{"formula": "ordered Mg0.8Zn0.2Y", "sg": "P4/mmm", "xc": "DFT-HSE06", "bulk modulus K [GPa]": 46}
{"formula": "ordered Ta0.5Nb0.5W2", "sg": "P-3m1", "xc": "BEEF-vdW", "D(E) averaged from about 0.4 eV below to about 0.4 eV above EF [states/eV per atom]": 0.517}